DFT results

According to hybrid DFT (HSE06), an O–H defect pair (O_P–H_i) in zinc-blende gallium phosphide (F-43m) (charge +1, spin 1/2, about Cs symmetry, nucleus: P with 4 Ga at 2.35 to 2.36 Å, 5.82 Å from the atom with the most spin, mean of 2 alike) (remark: this charge is never the stable one; the isotropic part lacks core polarization) has an isotropic ³¹P hyperfine coupling constant of 36.2 MHz and an axial hyperfine parameter b of phosphorus-31 (with A∥ = a + 2b) of 5.48 MHz.
At the PBEsol on HSE06 geometries level, a N–P defect pair (N_P–P_In) in zinc-blende indium phosphide (charge +1, spin 1/2, about C3v symmetry, nucleus: P with 1 P at 2.26 Å and 3 In at 2.61 to 2.65 Å, 4.57 Å from the atom with the most spin, mean of 3 alike) (remark: this charge is never the stable one; the isotropic part lacks core polarization; in a test radical the isotropic part was over 25% off the all-electron value) shows an isotropic ³¹P hyperfine coupling constant of 10.6 MHz and an axial hyperfine parameter b of phosphorus-31 (with A∥ = a + 2b) of 7.73 MHz.